First-principles data

At the r2SCAN + T-matrix and Boltzmann transport level, a Pb-on-Al substitution in AlN (q = -1, defect density 1×10²⁰ cm⁻³, without phonon-carrier scattering, orientational average) (remark: this method missed its lab check on dopants that give free carriers) shows a LTC at 300 K with the defect modelled solely by its mass difference ΔM of 118 W m-1 K-1.